{"formula": "IrPtAl2", "sg": "P4/mmm", "xc": "SevenNet-0 (machine-learned potential)", "softest optical mode frequency at q = 0 (negative if unstable) [cm^-1]": 37.41}
{"formula": "TaCrN2", "sg": "Imm2", "xc": "PET-OMat-S (machine-learned potential)", "softest optical mode frequency at q = 0 (negative if unstable) [cm^-1]": 239.4}
{"formula": "Pb2TiNbO6", "sg": "P4/mmm", "xc": "PET-OMat-S (machine-learned potential)", "softest optical mode frequency at q = 0 (negative if unstable) [cm^-1]": -46.60}
{"formula": "Mg4PCl5", "sg": "P-62m", "xc": "GGA-PBE", "softest optical mode frequency at q = 0 (negative if unstable) [cm^-1]": 70.43, "average high-frequency dielectric constant": 3.308, "n_avg (long-wavelength limit, mean over directions)": 1.819, "birefringence Δn (ne − no)": 0.086}
{"formula": "ordered Ge0.75Si0.25", "sg": "P3m1", "case": "-1% [0001] uniaxial strain", "xc": "GFN1-xTB (tight binding)", "softest optical mode frequency at q = 0 (negative if unstable) [cm^-1]": 52.93}
{"formula": "ZrW2N3", "sg": "P-3m1", "xc": "PET-OMAD-S (machine-learned potential)", "softest optical mode frequency at q = 0 (negative if unstable) [cm^-1]": 101.3}
{"formula": "CdMg2Se3", "sg": "P-3m1", "xc": "GGA-PBE", "softest optical mode frequency at q = 0 (negative if unstable) [cm^-1]": 59.94}
{"formula": "Cd2Zn2Se2TeS", "sg": "P3m1", "xc": "r²SCAN", "softest optical mode frequency at q = 0 (negative if unstable) [cm^-1]": 28.32}